First-principles data

vdW-DF2 gives Cu7Sn3 in C2/m (+3% uniaxial strain along [001], other dimensions held) a density of states within about 0.2 eV of the Fermi level of 0.319 states/eV per atom.
SevenNet-l3i5+D3(BJ) (machine-learned potential) gives Hg3SiS2F6 in P-3m1, no. 164 a volume of 17.7 Å³ per atom.